Within rev-vdW-DF2, the reaction cyclo[C(CHCH3)CHCHCHCHCH]* + O* → cyclo[C(CHCH2)CHCHCHCHCH]* + OH* on Mo(111) (remark: this method missed its lab check) is found to have an activation energy E_a (reference: reactants adsorbed separately) of 0.79 eV. Within r2SCAN+rVV10//rev-vdW-DF2, the reaction CH2C* + O* → CHC* + OH* on the Ru(10-11) surface (remark: the same calculation in rev-vdW-DF2 missed its lab check) is found to have an activation energy E_a (reference: reactants adsorbed separately) of 1.37 eV. Within optB88-vdW//rev-vdW-DF2, the reaction Ti(NH2)CpCl2* + H* → Ti(NH2)CpCl* + HCl* on N/Ti-terminated TiN(100) (remark: the same calculation in rev-vdW-DF2 missed its lab check; only an estimate, as no saddle converged; a reactant or product has no intact minimum) is found to have an activation energy E_a (reference: reactants adsorbed separately) of 2.70 eV. Within RPBE//rev-vdW-DF2, the reaction RhF6* + Si* → RhF5* + SiF* on Rh(111) is found to have an activation energy E_a (reference: reactants adsorbed separately) of 0.11 eV. *AlI3 + *NiCl2 → *AlClI3 + *NiCl on the mixed Al/Ni-terminated NiAl(110) surface was studied in rev-vdW-DF2 (remark: this method missed its lab check; close to its periodic image, so may depend on the cell's size; only an estimate, as no saddle converged; further bonds break past the saddle), where its activation energy E_a (reference: reactants adsorbed separately) equals 0.32 eV. the reaction Ir(C2H4)2(acac)* + O* → Ir(CH3C(O)CC(CH3)O)(C2H4)2* + OH* on Ir(111) (acac: acetylacetonate) was studied in r2SCAN+rVV10//rev-vdW-DF2 (remark: the same calculation in rev-vdW-DF2 missed its lab check; the barrier may be too low, as DFT didn't follow the whole path), where its activation energy E_a (reference: reactants adsorbed separately) equals 1.55 eV. the reaction WCl6* + Si* → WCl5* + SiCl* on the W(110) surface was studied in rev-vdW-DF2 (remark: this method missed its lab check; the path may rise further; only an estimate, as no saddle converged), where its activation energy E_a (reference: reactants adsorbed separately) equals 0.20 eV. the reaction Ni(CH2CHCH2)(Cp)* + O* → Ni(CH2CHCH)(Cp)* + OH* on Ni(111) was studied in rev-vdW-DF2 (remark: this method missed its lab check), where its activation energy E_a (reference: reactants adsorbed separately) equals 1.07 eV.